First-principles data

[r2SCAN ΔSCF on r2SCAN+rVV10 geometries] HfO₂(1̄11) (monoclinic, hydroxylated, 2.3 terminal OH nm⁻² + 2.3 bridging OH nm⁻²), N atom (in C8H21HfN2O; bonded to 2 C and Hf) of the adsorbed product of the step O-Hf(NEt2)3* + H2O → O-Hf(NEt2)2(OH)* + HNEt2 (earlier: Hf(NEt2)4 binds at O-H and loses NEt2 as HNEt2), coverage = 0.76/nm2 (remark: not checked against measurements; the product may have lower forms): core-level N 1s binding-energy shift (relative to N bonded to 2 C and Hf in gaseous Hf(NEt2)4) = 0.11 eV, initial-state part of the N 1s shift (relative to N bonded to 2 C and Hf in gaseous Hf(NEt2)4) = 0.80 eV, final-state (screening) part of the N 1s shift (relative to N bonded to 2 C and Hf in gaseous Hf(NEt2)4) = -0.69 eV